DFT results

Crystal; Space group; Theory; Result
hexagonal Mo2GeB; #194; DFT-r2SCAN; "width of hyperbolic range 0.00 eV; mean interband ε2 from 800 to 2500 nm 20"
tetragonal Ti2CuZn; #123; DFT-r2SCAN; formation energy -0.2 eV/atom